{"compound": "H-terminated Si(111) (one H per surface Si atom)", "system": "reaction Si-H* + Si2Cl6 → Si-Si(SiCl3)Cl2* + HCl (ligand exchange on a hydrogen-ended surface; SiCl3 = trichlorosilyl), cell area 1.15 nm²", "method": "RPBE//r2SCAN+rVV10", "remark": "not checked against measurements", "adsorption energy E_ads of the reactant (negative = exothermic) [eV]": 0.17, "reaction energy with reactants and products at infinite separation [eV]": 1.27, "net energy change for adsorption plus surface reaction, starting from separated reactants and excluding product desorption [eV]": 1.31, "volatile by-product desorption energy [eV]": -0.04}
{"compound": "H/Ge(100)-(2×1) with H-Ge-Ge-H dimers", "system": "etch step (*Ge)2(*GeH)GeH + H2O(g) → (*Ge)2GeH(OH) + *GeH2 (H2O breaking the Ge-Ge dimer bond), cell area 1.28 nm²", "method": "r2SCAN+rVV10", "remark": "not checked against measurements", "adsorption energy E_ads before reaction (negative = exothermic) [eV]": -0.21, "product energy minus the sum of the isolated reactant energies [eV]": 0.05}
{"compound": "fluorinated m-HfO₂(1̄11), F areal density 18.3 × 10¹⁴ cm⁻²", "system": "ligand transfer F* + Ga(NMe2)3 → NMe2* + GaF(NMe2)2, which hands NMe2 to a top Hf atom (originally bonded to 5 F and 3 O), 1.31 nm² supercell", "method": "r2SCAN+rVV10", "remark": "not checked against measurements; the starting site has a lower form; the surface is metastable, as it has a lower form", "E_ads before reaction (negative = bound) [eV]": -1.14, "ΔE (separated reactants → separated products) [eV]": 0.50, "energy change from the separated reactants to the products as adsorbed, desorption not included [eV]": -1.19, "ΔE_des of the gaseous product [eV]": 1.69, "overall reaction energy for the lowest-energy surface structure found, separated reactants to separated products [eV]": 0.31}
{"compound": "bare TiN(100)", "system": "reaction MoF6 → MoF5* + F* (dissociative adsorption), 1.16 nm² cell", "method": "rev-vdW-DF2//r2SCAN+rVV10", "remark": "not checked against measurements; its electronic state is in doubt", "E_ads before reaction (negative = bound) [eV]": -3.97}
{"compound": "(2×1)-reconstructed Si₀.₅Ge₀.₅(100) surface with each dimer atom terminated by one hydrogen atom", "system": "etch step (*Ge)(*Si)Si(OH)2 + H2O(g) → (*Ge)Si(OH)3 + *SiH (H2O breaking the Si-Si back bond; once the site has reacted with 1 H2O), at the Si that starts bonded to O at 1.64, O at 1.65, Si at 2.36 and Ge at 2.41 Å, whose 2.36 Å bond breaks, 1.22 nm² cell", "method": "HSE06-D3(BJ)//r2SCAN+rVV10 with a ωB97M-V cluster correction", "remark": "not checked against measurements; one random arrangement of the alloy", "adsorption energy E_ads before reaction (negative = exothermic) [eV]": -0.44, "product energy minus the sum of the isolated reactant energies [eV]": -1.02}
{"compound": "(101̄0) surface of fluorinated wurtzite-type ZnO, 11.9 F atoms/nm²", "system": "ligand transfer F* + TiCl4 → Cl* + TiFCl3, which hands Cl to a top Zn atom (originally bonded to 4 F and 1 O; already with 1 Cl in place of as many F), 1.34 nm² supercell", "method": "r2SCAN+rVV10", "remark": "not checked against measurements; the surface is metastable, as it has a lower form", "E_ads before reaction (negative = bound) [eV]": -0.78, "ΔE (separated reactants → separated products) [eV]": -0.65, "energy change from the separated reactants to the products as adsorbed, desorption not included [eV]": -1.56, "ΔE_des of the gaseous product [eV]": 0.92}
{"compound": "a-Si₃N₄ surface at coverages of 4.3 nm⁻² for NH₂ and 4.3 nm⁻² for NH", "system": "etch step (*N)3Si(NH2) + HF(g) → (*N)3SiF + NH3(g) (HF replacing NH2), Si center with Si-N distances of 1.72, 1.75, 1.77 and 1.77 Å before reaction, 1.72 Å bond cleaved, 1.16 nm² simulation cell", "method": "rev-vdW-DF2//r2SCAN+rVV10", "remark": "not checked against measurements; one patch of a glass that a learned potential made; one site of one small amorphous model; the surface is metastable, as it has a lower form", "adsorption energy E_ads before reaction (negative = exothermic) [eV]": -0.97}
{"compound": "hydroxylated (111) surface of MgO with 13.1 bridging OH nm⁻²", "system": "reaction O-H* + MgCp2 → O-Mg(C5H5)* + CpH (first ligand exchange), 0.91 nm² supercell", "method": "rev-vdW-DF2//r2SCAN+rVV10", "remark": "not checked against measurements", "E_ads before reaction (negative = bound) [eV]": -1.44, "energy of the separated products relative to the separated reactants [eV]": -0.84, "E_rxn with the gaseous product still adsorbed, relative to the separated reactants [eV]": -1.16, "energy of desorption of the gaseous product [eV]": 0.32}
{"compound": "silanol-terminated SiO₂(101) in the α-cristobalite structure, αOH = 4.9 OH/nm² (single silanols only)", "system": "reaction O-H* + SiMe3(NEt2) → O-SiMe3* + HNEt2 (first ligand exchange), 1.63 nm² supercell", "method": "rev-vdW-DF2//r2SCAN+rVV10", "remark": "not checked against measurements", "E_ads before reaction (negative = bound) [eV]": -0.94, "energy of the separated products relative to the separated reactants [eV]": -0.97, "E_rxn with the gaseous product still adsorbed, relative to the separated reactants [eV]": -1.32, "energy of desorption of the gaseous product [eV]": 0.35}
{"compound": "clean Si(001)-2×1 with one Sb atom at the nearest top-layer site of the same type, not bonded to the site", "system": "reaction Si2H6(g) → Si2H5* + H* (dissociative adsorption) at the two atoms of one dimer (bare Si and bare Si), 2.36 nm² supercell", "method": "RPBE//r2SCAN+rVV10", "remark": "not checked against measurements", "E_ads before reaction (negative = bound) [eV]": 0.10, "reaction energy with the separated reactants as the zero of energy, to the product [eV]": -1.67}
{"compound": "otherwise hydrogen-covered Si₀.₂₅Ge₀.₇₅(001)-(2×1) surface", "system": "reaction Ge2H6(g) → GeH3* + GeH3* (dissociative adsorption) at the two atoms of one dimer (bare Si and bare Si), 2.51 nm² supercell", "method": "HSE06-D3(BJ)//r2SCAN+rVV10 with a ωB97M-V cluster correction", "remark": "not checked against measurements; one random arrangement of the alloy", "E_ads before reaction (negative = bound) [eV]": -0.65}
{"compound": "fluorinated (0001)-oriented alpha-phase Al₂O₃, fluorine areal density 10.2×10¹⁴ cm⁻²", "system": "ligand transfer F* + SiHCl(CH3)2 → Cl* + SiHF(CH3)2, which hands Cl to a top Al atom (originally bonded to 2 O and 2 F), 1.37 nm² supercell", "method": "rev-vdW-DF2//r2SCAN+rVV10", "remark": "not checked against measurements; the starting site has a lower form", "E_ads before reaction (negative = bound) [eV]": -0.63, "ΔE (separated reactants → separated products) [eV]": -0.16, "energy change from the separated reactants to the products as adsorbed, desorption not included [eV]": -0.66, "ΔE_des of the gaseous product [eV]": 0.50}